Calculated properties

| crystal | space group | case | functional | remark | result |
|---|---|---|---|---|---|
| K₃V₅O₁₄ | P31m | S at the O position (site 1 of 4), 1 in 28 | evGW@r²SCAN | - | calculated widest gap near the Fermi level 4.754 eV; calculated gap between filled and empty levels 4.754 eV |
| HfNbTi₂O₈ | Pmm2 | N at the O position (site 8 of 8), 1 in 16 | PBEsol+DMFT | - | largest lasting moment of a d shell in the paramagnet 0.094 μB; largest instantaneous moment of a d shell 1.360 μB |
| YPd₃Au₄(100) slab | I4/mmm | 4.1 Å film | HSE12 | doubtful: it includes the strain energy of another functional's geometry | surface energy 1.20 J/m2 |
| ScGa4AlN6 | P3m1 | neutral N vacancy (site 4 of 6), 36-atom cell, from the pure elements | r2SCAN | - | formation energy 3.77 eV |
| ScPd3Au3 | R-3 | - | HSE06 | - | calculated band gap 0.00 eV |
| CsKO₂ | C2/c | Sr at the K position, 1 in 8 | r²SCAN+D3(BJ) | doubtful | substitution energy -0.23 eV |
| Hf3ZrSeTe7 | Cm | - | OFR2 | - | density of states within about 0.4 eV of the Fermi level 0.239 states/eV per atom |
| Ba₂ZrSnO₆ | Fm3̄m | Bi at the Sn position, 1 in 4 | PBEsol | doubtful | net spin moment of the cell 0.407 μB; largest spin moment on one atom 0.073 μB |
| Mn₂Co₃Al | Cmmm | - | r2SCAN | - | lattice constant a 3.990 Å; lattice constant b 11.99 Å; lattice constant c 2.858 Å; density 7.619 g/cm³; mean distance to the nearest neighbour 2.448 Å; shortest distance between two atoms 2.442 Å |
| NiAu(101) slab | P4/nmm | 10.4 Å film | PBEsol+DMFT | - | largest lasting moment of a d shell in the paramagnet 0.793 μB; largest instantaneous moment of a d shell 1.039 μB; mass enhancement of the quasiparticles 2.935 |
| MgMn2O8 | P-3m1 | sheet, 2 layers | HSEsol | - | calculated smallest direct gap 2.915 eV; hole mass (harmonic mean over directions) 1.907 m_e |
| NaCrSe₂(112̄0) slab | R3m | 7.4 Å film | HSE03 | - | magnetic moment 0.75 μB/atom |
| CdGa₄Bi₄S(010) slab | R3m | 4.4 Å film | r²SCAN+D4 | - | ionization potential 4.69 eV |
| MnCo₃Se₄ | P4̄3m | Fe at the Mn position, 1 in 4 | r2SCAN | doubtful | density of states within about 0.4 eV of the Fermi level 0.584 states/eV per atom; spin polarisation near the Fermi level 14.91 %; net spin moment of the cell 5.3 μB; largest spin moment on one atom 2.734 μB |
| Na₂ThAs₂ | P3̄m1 | neutral As vacancy, 45-atom cell, from the pure elements | SevenNet-l3i5 (machine-learned potential) | - | formation energy 2.41 eV |
| CrB-type TaB | - | Zr at the Ta position, 1 in 14 | r²SCAN+D3(BJ) | - | density of states within about 0.4 eV of the Fermi level 0.180 states/eV per atom |